- Li2BiNbO6 in #148: PET-OMAD-S (machine-learned potential) (remark: without LO-TO splitting) ω_max(Γ) 752 cm^-1
- In5ScN6 in #25: GGA-PBE (remark: without LO-TO splitting) ω_max(Γ) 584 cm^-1